DFT results

Crystal & Symmetry & Theory & Result \\
\hline
cubic GaSc$_{3}$O$_{6}$ & Ia$\bar{3}$ & r²SCAN & magnetic moment 0.00 Bohr magnetons per atom \\
rhombohedral PbMg$_{5}$Li$_{3}$Sb$_{3}$ & R3m & r²SCAN+rVV10 & calculated E$_{gap}$ 0.57 eV \\